{"formula": "indium gallium oxide (amorphous, 1 In per 2 Ga)", "case": "O atom (bonded to 1 In and 2 Ga; to 1 In and 3 Ga without the defect; 2.21 Å from the defect) at an O vacancy (charge +2; the missing O was bonded to 1 In and 2 Ga; nearest metals Ga at 2.1 Å, Ga at 2.2 Å, In at 2.9 Å, In at 3.3 Å and Ga at 3.4 Å)", "xc": "LAK on r2SCAN geometries", "remark": "such values missed their lab check; a learned potential made the glass", "¹⁷O quadrupolar coupling constant C_Q [MHz]": -3.49}
{"formula": "indium gallium oxide (amorphous, 1 In per 5 Ga)", "case": "O atom (bonded to 1 In and 2 Ga; 3.60 Å from the defect) at interstitial H (charge -1; as H on metal; nearest metals Ga at 1.7 Å, In at 1.8 Å, Ga at 2.3 Å, In at 2.8 Å and Ga at 3.6 Å)", "xc": "HSE06 on r2SCAN geometries", "remark": "such values missed their lab check; a learned potential made the glass; usually not the lowest form at this charge", "¹⁷O quadrupolar coupling constant C_Q [MHz]": 4.82}
{"formula": "indium zinc oxide (amorphous, 1 In per 2 Zn)", "case": "O atom (bonded to 1 In and 3 Zn at 1.96 to 2.11 Å), defect-free, quenched sample 4", "xc": "LAK on r2SCAN geometries", "remark": "such values missed their lab check; a learned potential made the glass", "¹⁷O quadrupolar coupling constant C_Q [MHz]": 1.95}
{"formula": "gallium zinc oxide (amorphous, 1 Ga per 5 Zn)", "case": "O atom (bonded to 1 Ga and 3 Zn; 2.98 Å from the defect) at an O vacancy (charge 0; the missing O was bonded to 4 Zn; nearest metals Zn at 1.6 Å, Zn at 1.7 Å, Zn at 1.9 Å, Zn at 2.4 Å and Zn at 3.1 Å)", "xc": "HSE06 on r2SCAN geometries", "remark": "such values missed their lab check; a learned potential made the glass; the sign means little, as η is near 1", "¹⁷O quadrupolar coupling constant C_Q [MHz]": 2.99}